SrAuBiSe$_3$ (space group P2$_1$/m), neutral Bi vacancy, 24-atom supercell, referenced to the pure elements by PET-MAD-S 1.6 (machine-learned potential) → formation energy 2.38 eV
Y$_5$Zr$_3$N$_8$ (space group R$\bar{3}$m), neutral N vacancy (next to 3 Y and 3 Zr), 32-atom supercell, referenced to the pure elements by PBEsol → formation energy 4.03 eV